r2SCAN+rVV10 gives Fe(Ga) in ordered Ga₀.₅Al₀.₅Sb (P4̄m2) (an ordered alloy) a distance from the Fe atom to its nearest neighbour, Sb (charge 0) of 2.61 Å, a displacement of the Fe atom from the lattice site (charge 0) of 0.03 Å, a distance from the Fe atom to its nearest neighbour, Sb (charge -1) of 2.59 Å and a displacement of the Fe atom from the lattice site (charge -1) of 0.02 Å.